Compound, System, Theory, Remark, ²⁹Si Fermi contact term [MHz], Axial component b of the ²⁹Si hyperfine tensor (A∥ = a + 2b) [MHz]
4H-SiC, "B-As pair (B_C–As_Si), 4H polytype, charge +1, spin 1/2, on the quasi-cubic site of C and the quasi-cubic site of Si, about C1 symmetry, nucleus: Si with 4 C at 1.88 to 1.91 Å, 4.77 Å from the atom with the most spin", PBEsol on HSE06 geometries, "probably depends on the cell's size; rough, as it's sensitive to the k-mesh; the isotropic part lacks core polarization", 4.93, -2.65